CaMg7Se8 (space group F-43m) by PET-OMAD-S (machine-learned potential) → bulk elastic modulus 45 GPa
PbSeTeZn (space group Cc) by DFT-r2SCAN (remark: doubtful: this method may have relaxed the cell to another structure than the given one) → bulk elastic modulus 30 GPa
MgBeSe2 (space group I-42d) by DFT (LDA) → bulk elastic modulus 65 GPa
Mg4N6PTa (space group Cm) by PET-OMAD-S (machine-learned potential) → bulk elastic modulus 137 GPa
Fe4HfSi3 (space group P4/mmm) by SevenNet-0 (machine-learned potential) → bulk elastic modulus 271 GPa
Ta2TiW2 (space group C2/m) by PET-MAD-S 1.6 (machine-learned potential) → bulk elastic modulus 160 GPa
Br6CdRhTl (space group P312) by DFT-PBEsol → bulk elastic modulus 20 GPa
CTa2Zr (space group Cmmm) by DFT-HSE06 (remark: doubtful: the cell is unstable against strain in DFT) → bulk elastic modulus 189 GPa
ZnGa2SnN4 (space group I-42m) by PET-OMat-S (machine-learned potential) → bulk elastic modulus 146 GPa
ordered K0.5Li0.5BeP (space group P-3m1) by PET-MAD-S 1.6 (machine-learned potential) → bulk elastic modulus 57 GPa
BaMgO8Si2Zn2 (space group P-3) by SevenNet-l3i5 (machine-learned potential) → bulk elastic modulus 110 GPa
CsLiS (space group P-6m2) by PBEsol+D3(BJ) → bulk elastic modulus 30 GPa